Simulation summary

We ran harmonic transition-state theory on rev-vdW-DF2 on the step 1,3-cyclohexadiene* → cyclo[CH$_{2}$CHCHCHCHCH]* + H* on Ru(0001) bearing a precoverage of 7.9 CO per nm² (1.02 nm² cell, chd: 1,3-cyclohexadiene) (remark: this method missed its lab check on clean surfaces' barriers; may be too fast, as any rise to the separated fragments isn't counted) and found that its log₁₀ of the forward rate constant k$_{f}$ (s⁻¹) at 200 °C is 13.0, its log₁₀ of the forward rate constant k$_{f}$ (s⁻¹) at 300 °C is 13.1 and its log₁₀ of the forward rate constant k$_{f}$ (s⁻¹) at 400 °C is 13.1. When the dissociation of adsorbed N$_{2}$H$_{4}$ into adsorbed NH$_{2}$NH and H on the Ir(211) surface precovered with 1.6 MeCp ligands per nm² (in-plane cell area 1.82 nm²) is calculated with harmonic transition-state theory on rev-vdW-DF2 (remark: this method missed its lab check on clean surfaces' barriers), the log₁₀ of the forward rate constant k$_{f}$ (s⁻¹) at 200 °C is 8.9, the log₁₀ of the forward rate constant k$_{f}$ (s⁻¹) at 300 °C is 9.6, the log₁₀ of the forward rate constant k$_{f}$ (s⁻¹) at 400 °C is 10.1 and the log10 k$_{b}$ (s⁻¹ per site, unit coverages) at 300 °C is 2.4. When the reaction Rh(EtCp)(chd)* → Rh(cyclo[C(CHCH3)CHCHCHCH])(chd)* + H* on Rh(211) precovered with 11.2 H per nm² (1.78 nm² cell, chd: 1,3-cyclohexadiene) is calculated with harmonic transition-state theory on optB88-vdW//rev-vdW-DF2 (remark: the same calculation in rev-vdW-DF2 missed its lab check on clean surfaces' barriers; may be too fast, as any rise to the separated fragments isn't counted), the log₁₀ of the forward rate constant k$_{f}$ (s⁻¹) at 200 °C is 7.2, the log₁₀ of the forward rate constant k$_{f}$ (s⁻¹) at 300 °C is 8.2, the log₁₀ of the forward rate constant k$_{f}$ (s⁻¹) at 400 °C is 8.8 and the log10 of the reactive uptake coefficient at 300 °C, excluding site blocking by the layer is 0.0.